## V₂NbTa₃C₆ (#156), Vac_C[0] center (site 6 of 6), 48-atom cell, from the pure elements
HSE06 hybrid DFT results
remark: doubtful: it includes the strain energy of another functional's geometry
defect formation enthalpy ΔH_f: -0.36 eV

## WMoNb₁₀ (#12)
GGA-PBEsol results
compression modulus: 199 GPa

## ZrMnLiS₄ (#74)
r2SCAN meta-GGA results
mean atomic volume: 20.1 A^3/atom

## SnNiMg₁₄ (#38), Snᵢ[0] center, 32-atom cell, from the pure elements
rVV10 results
remark: doubtful: it includes the strain energy of another functional's geometry
defect formation enthalpy ΔH_f: 0.24 eV

## GaZn₂Y (#194), (101̄0) surface plane, 11.1 Å film
GGA-PBEsol results
surface energy: 1.44 J/m²

## ZnSnMg₂O₄ (#25), Au_Zn center, 1 in 4
r²SCAN+D3(BJ) results
energy of substitution: 1.72 eV

## Rh₄VMg₃ (#123)
GGA-PBEsol results
compression modulus: 145 GPa

## HfAg₂RbCsSe₄ (#3), V_Rb[0] center, 36-atom cell, from the pure elements
HSE06 hybrid DFT results
remark: doubtful: it includes the strain energy of another functional's geometry
defect formation enthalpy ΔH_f: 3.35 eV

## In₄Y₃Sr (#123), Sr_Y[0] center (site 3 of 3), 32-atom cell
GGA-PBEsol results
average DOS within approximately ±0.4 eV of the Fermi level: 0.606 states/eV per atom

## HfSc₄Mg₃ (#123), (110) surface plane, 11.4 Å film
r2SCAN meta-GGA results
average distance from each atom to its closest neighbor: 3.093 Å
film thickness measured between the outermost atomic centers: 9.121 Å
minimum distance between any two atoms: 2.929 Å

## NbTaN₂ (#164)
r2SCAN meta-GGA results
average DOS within approximately ±0.4 eV of the Fermi level: 0.277 states/eV per atom

## Bi2SSeI2 (Pm), sheet, 2 layers
TASK results
remark: doubtful
E_vac − E_CBM: 3.86 eV